DFT results

According to PBEsol on r2SCAN+rVV10 geometries, anatase-phase TiO2 in which 3 V and 1 Li replace Ti atoms in a cell of 16 formula units (most stable configuration found, fully relaxed cell, P1 symmetry, ideal anatase axes with a ≤ b) (remark: not checked against measurements) has a mean Born effective charge of Li along a of 1.25 e, a mean Born effective charge of Li along b of 1.25 e, a mean Born effective charge of Li along c of 1.31 e, a mean Born effective charge of O along a of -3.04 e, a mean Born effective charge of O along b of -2.94 e and a mean Born effective charge of O along c of -2.69 e.